Q: What does rev-vdW-DF2//r2SCAN+rVV10 give for the reaction O-V(C5H5)* + H2O → O-V(OH)* + CpH (co-reactant's ligand exchange; following O-H* + VCp2 → O-V(C5H5)* + CpH; the grafted V is bonded to one O and one OH of the surface) on α-cristobalite SiO2(101) with 4.9 single silanols per nm² (1.63 nm² cell) (remark: r2SCAN+rVV10 missed its lab check on barriers; a lower path may exist)?
A: The activation energy from the adsorbed state is 0.99 eV, the E<sub>TS</sub> relative to separated reactants is 0.21 eV, the barrier for the back reaction out of an intermediate is 0.83 eV and the effective energy barrier including the desorption step (largest climb from any state to any later state) is 1.67 eV.